Computed values

rhombohedral Ti3CrCuTe8 (space group R3m, no. 160) was studied in AM05 (remark: doubtful: it includes the strain energy of another functional's geometry), where its mixing energy relative to Ti4CuTe8 and Cr4CuTe8 in the F-43m structure equals -0.251 meV/atom.